Calculated properties

gas-phase dissociation BCl(NMe2)2 → BCl(NMe2) + NMe2
functional: B2GP-PLYP-D3(BJ)//ωB97X-D3(BJ)
remark: not checked against measurements
0 K bond dissociation energy: 4.71 eV

WOS2 → WOS + S (gas phase)
functional: PBE0-D3(BJ)//ωB97X-D3(BJ)
remark: not checked against measurements; a ground state's spin is unsure
0 K bond dissociation energy: 4.70 eV

SbH2I → SbHI + H (gas phase)
functional: ωB97M-V//ωB97X-D3(BJ)
remark: not checked against measurements
0 K bond dissociation energy: 2.65 eV

SiF2(NH2) → SiF(NH2) + F (gas phase)
functional: B2GP-PLYP-D3(BJ)//ωB97X-D3(BJ)
remark: not checked against measurements
0 K bond dissociation energy: 4.54 eV

gas-phase dissociation GeH2(NMe2)2 → GeH2(NMe2) + NMe2
functional: ωB97M-V//ωB97X-D3(BJ)
remark: not checked against measurements
0 K bond dissociation energy: 2.96 eV

MoOClI → MoOCl + I (gas phase)
functional: ωB97M-V//ωB97X-D3(BJ)
remark: not checked against measurements
0 K bond dissociation energy: 2.99 eV

SnBr4 → SnBr3 + Br (gas phase)
functional: r2SCAN-D4//ωB97X-D3(BJ)
remark: not checked against measurements
0 K bond dissociation energy: 2.89 eV

the gas-phase dissociation InBr2I → InBrI + Br
functional: ωB97M-V//ωB97X-D3(BJ)
remark: not checked against measurements
0 K bond dissociation energy: 3.08 eV